First-principles data

- Mo2Sn3Pb (Fmm2): PET-OMat-S (machine-learned potential) formation enthalpy 0.12 eV per atom
- KRbGeAs2 (Ima2): DFT (PBEsol) formation enthalpy -0.38 eV per atom
- Ti-Ir compound Ti5Ir (Cmmm, No. 65): optB86b-vdW (remark: doubtful: it includes the strain energy of another functional's geometry) formation enthalpy -0.36 eV per atom
- antiperovskite Ti3InN: DFT (PBEsol) formation enthalpy -0.99 eV per atom
- Nb-Ag-Cu compound NbAg2Cu (P4/mmm, No. 123): SOGGA (remark: doubtful) formation enthalpy 0.52 eV per atom
- ordered Cd0.5Zn0.5O (I-42d, No. 122): HSE06 hybrid DFT formation enthalpy -1.26 eV per atom
- GaB2P3 (P3m1): DFT (PBEsol) formation enthalpy -0.20 eV per atom
- CaGeC (P4/nmm): MACE-MPA-0 (machine-learned potential) formation enthalpy 0.19 eV per atom
- HfSnO4 (hafnium tin oxide) (I41/amd, No. 141): WC (remark: doubtful: it includes the strain energy of another functional's geometry) formation enthalpy -2.40 eV per atom
- CaAl2As2 (calcium aluminum arsenide) (R-3m, No. 166): DFT (PBEsol) formation enthalpy -0.66 eV per atom
- ordered Mg0.5Zn0.5GeAs2 (I-4, No. 82): PET-OMat-S (machine-learned potential) formation enthalpy -0.20 eV per atom
- Sc3AlSi2 (scandium aluminum silicide) (Immm, No. 71): optPBE-vdW formation enthalpy -0.68 eV per atom
- Sc-Ta compound ScTa5 (P-62m, No. 189): r2SCAN meta-GGA formation enthalpy 0.30 eV per atom
- Sc-Ru-Co compound Sc4RuCo (I422, No. 97): PET-OMat-S (machine-learned potential) formation enthalpy -0.34 eV per atom
- Mo-Pt-Co compound Mo2PtCo (Pmm2, No. 25): DFT-LDA (remark: doubtful: it includes the strain energy of another functional's geometry) formation enthalpy -0.16 eV per atom
- LiAgGa2Se4 (lithium silver gallium selenide) (I-42m, No. 121): r2SCAN+D3(BJ) (remark: doubtful: it includes the strain energy of another functional's geometry) formation enthalpy -0.76 eV per atom
- K3Ag3P2 (R-3m): GAM (remark: doubtful: it includes the strain energy of another functional's geometry) formation enthalpy -0.15 eV per atom
- RbCsSc2Se4 (P-6m2): TM formation enthalpy -1.67 eV per atom
- TiTeSe4 (C2/m): optB88-vdW formation enthalpy -0.55 eV per atom
- Ti-Mg compound Ti3Mg2 (R-3m, No. 166): MACE-MPA-0 (machine-learned potential) formation enthalpy 0.23 eV per atom
- ScMoN3 (Cmcm): mBEEF (remark: doubtful: it includes the strain energy of another functional's geometry) formation enthalpy -0.95 eV per atom
- Ti4N (Cmmm): DFT (PBEsol) formation enthalpy -0.84 eV per atom
- ordered Ba0.5Sr0.5ZnGe (P-3m1, No. 164): rSCAN (remark: doubtful: it includes the strain energy of another functional's geometry) formation enthalpy -0.59 eV per atom
- Hg5SSeTe3 (R3m): r2SCAN meta-GGA formation enthalpy -0.19 eV per atom
- Cu2Pt3 (P-3m1): r2SCAN meta-GGA formation enthalpy 0.10 eV per atom
- BaPb3Se4 (barium lead selenide) (Cmmm, No. 65): DFT-LDA (remark: doubtful: it includes the strain energy of another functional's geometry) formation enthalpy -0.90 eV per atom
- Y-Zr-Al compound YZr3Al8 (R3m, No. 160): SOGGA formation enthalpy -0.53 eV per atom
- Co4AlSi3 (cobalt aluminum silicide) (Im-3m, No. 229): RPA@PBEsol (remark: doubtful: it includes the strain energy of another functional's geometry) formation enthalpy -0.35 eV per atom
- MgAl4As4Se (R3m, No. 160): vdW-DF3-opt2 (remark: doubtful: it includes the strain energy of another functional's geometry) formation enthalpy -0.66 eV per atom
- AuBiOTe (P4/nmm, No. 129): HSE06 hybrid DFT formation enthalpy -0.46 eV per atom
- In3N2P (P31m, No. 157): vdW-DF3-opt1 (remark: doubtful: it includes the strain energy of another functional's geometry) formation enthalpy 0.00 eV per atom
- K2AgSb (potassium silver antimonide) (Cmcm, No. 63): HSE06 hybrid DFT formation enthalpy -0.47 eV per atom